Calculated properties

orthorhombic nickel monogermanide (001) surface, 11.7 Å thick layer | DFT-PBE | mean distance to the closest neighbouring atom 2.364 Å | extent of the slab's atomic coordinates along the surface normal 10.49 Å | closest atom–atom distance 2.346 Å
Cu₂GaInTe₄ (space group I4̄), tin atom occupying a gallium lattice site, 1 in every 4 substituted | DFT (r2SCAN) | cell length a 6.174 Å | unit-cell parameter c 12.35 Å | average of the 4 shortest interatomic distances from the doping site 2.917 Å | relative change in mean atomic volume 2.075 %
B₂FeTi (100) surface (space group Pmn2₁), 4.5 Å thick layer | DFT-PBE (remark: not the ground state) | surface energy 3.05 J/m²
PS₃Zn (space group C2/m), 2D form, N = 3 layers | r2SCAN+D3(BJ) | calculated minimum direct band gap 2.797 eV
TiNi3-type Pd₃Th (space group P6₃/mmc) | MACE-MPA-0 (machine-learned potential) | arithmetic mean of the Voigt and Reuss shear moduli 51.13 GPa | aggregate Young's modulus Y (VRH) 137.4 GPa | single-crystal elastic constant C11 220.2 GPa | single-crystal elastic constant C12 114.7 GPa | single-crystal elastic constant C13 110.8 GPa | single-crystal elastic constant C33 204.3 GPa
2H-aluminum monophosphide (112̄0) surface, 7.7 Å thick layer | PBE0@PBE | calculated bandgap 3.26 eV [expt.: bulk AlP (F-43m): band gap = 2.45 eV (300 K)]
Ga₃InSSe₃ (space group P3m1), arsenic atom occupying a selenium lattice site (site 1 of 3), 1 in every 12 substituted | DFT (LDA) (remark: doubtful: the moment doesn't fit the electron count, so bands are partly filled on this k-mesh) | total spin moment per cell 0.556 Bohr magnetons | maximum local spin moment 0.048 Bohr magnetons
Al₂AsP (112̄0) surface (space group R3m), 11.8 Å thick layer | HSE06@PBE | calculated minimum direct band gap 2.209 eV